Computed values

Calculations on LiMg2Pt in Fm-3m (+1% biaxial strain in the (111) plane) with GGA-PBE yield an atomic volume of 17 Å^3/atom.
With GFN1-xTB (tight binding), we obtain for monoclinic In2GaAlN4 in Cm (ε_[100] = +1.5%, uniaxial) an atomic volume of 15 Å^3/atom.